Calculated properties

Crystal & Space group & Method & Remark & Undoped Seebeck coefficient (300 K) [μV/K] & Undoped Seebeck coefficient (600 K) [μV/K] & Undoped Seebeck coefficient (900 K) [μV/K] \\
\hline
SiTe & Cmc21 & r2SCAN with spin–orbit coupling & The undoped crystal's own electrons and holes change the coefficient by 10 μV/K or more up to 10¹⁸ per cm³ at 600 K and up to 10¹⁹ at 900 K, and the second set's often at heavier doping and lower temperature too. Those values, of which some even have their sign reversed, hang on the gap, and on giving electrons and holes the same relaxation time. r2SCAN usually makes a gap too narrow. HSE06 gives these bands a gap of 0.91 eV & -386 & -222 & -156 \\